{"formula": "amorphous HfO2 with 6.7 OH per 100 Å² of surface", "case": "reaction O-[C3H9Si]* + ZrCl4 → O-ZrCl3* + [C3H9Si]Cl at a full inhibitor layer of (dimethylamino)trimethylsilane (bound by SiMe3(NMe2) + H* → SiC3H9* + C2H7N; 2.5 per nm²), supercell area of 1.19 nm²", "xc": "ωB97M-V//r2SCAN+rVV10", "remark": "not checked against measurements; one patch of a glass that a learned potential made", "apparent activation energy relative to the separated reactants [eV]": -0.39, "activation barrier relative to the adsorbed state [eV]": 1.16, "energy change of reaction from isolated reactants to adsorbed products [eV]": -1.58, "reaction energy to the fully separated products, referenced to the separated reactants [eV]": -1.10}